Simulation summary

monoclinic HfO2 [P21/c], complex of sulfur substituting for oxygen and a vacant oxygen site, at O sites with 3 Hf neighbors (average 2.08 Å) and 3 Hf neighbors (average 2.08 Å), spin moment 1 μB in the +1 charge state and 0 μB in the 0 charge state, with the 0 charge state in a metastable structure; r2SCAN (remark: the host also self-traps holes; such values missed their lab check); PL band width W(0 K) for hole capture by the 0 state: 0.45 eV
3C-SiC [F-43m], interstitial Si, net spin 1 μB at charge +3 and 2 μB at charge +2; HSE06 (remark: the spin is unsure; depends on the cell's size; such values missed their lab check); free-to-bound emission linewidth at 0 K (electron capture in charge state +3): 0.26 eV